Simulation summary

Compound	Symmetry	Method	Mean Bader atomic volume of manganese [Å³]	Mean Bader atomic volume of oxygen [Å³]	Mean Bader atomic volume of astatine [Å³]
MnOAt$_2$	C2/m	r2SCAN+U+rVV10	12.0	16.4	45.7